{"formula": "WAl", "sg": "P-1", "xc": "HSE12s", "calculated VBM–CBM gap [eV]": 0.00}
{"formula": "Na2HPS4", "sg": "#1", "xc": "r²SCAN", "calculated VBM–CBM gap [eV]": 2.85}
{"formula": "RhMgRbH6", "sg": "#216", "xc": "TPSSh", "calculated direct band gap [eV]": 4.131}
{"formula": "Sc2CF2", "sg": "P-3m1", "xc": "r2SCAN+SOC", "formation energy [eV/atom]": -2.74}